Simulation summary

Ta2FeCoPd4 (Cmmm) / HSE06 / net magnetization: 0.57 μ_B/atom
Ti2Co intermetallic (I4/mmm, no. 139), P = 4 GPa / HISS / net magnetization: 0.15 μ_B/atom
NiNO2F6 (Cmmm, no. 65), P = 1.5 GPa / r2SCAN+D3(BJ) / net magnetization: 0.10 μ_B/atom
tantalum manganese chromium sulfide TaMnCrS6 (Cm, no. 8) / rVV10 / net magnetization: 0.65 μ_B/atom
Rh3CoGa2 intermetallic (P2/m, no. 10) / r²SCAN / net magnetization: 0.49 μ_B/atom
vanadium thallium fluoride VTlF3 (Pm-3m, no. 221) / PBEsol+U / net magnetization: 0.00 μ_B/atom
FePtNi10 intermetallic (C2/m, no. 12) / HSE12 / net magnetization: 1.06 μ_B/atom
TiCo2Al2 intermetallic (I4/mmm, no. 139), P = 6 GPa / PBEsol / net magnetization: 0.50 μ_B/atom